* SiH<sub>4</sub>* → SiH<sub>3</sub>* + H* on Ru(0001) with 3.1 Me-amd per nm², 1.59 nm² cell, Me-amd: N,N'-dimethylacetamidinate: rev-vdW-DF2 (remark: this method missed its lab check on clean surfaces' barriers) reverse barrier referenced to the products adsorbed separately 0.69 eV